DFT results

tsumoite (bismuth monotelluride), +2.4% (0001) biaxial strain, out-of-plane dimension fixed | GFN1-xTB (tight binding) | elastic strain energy 14.95 meV/atom | average in-plane stress (tensile positive) 2.925 GPa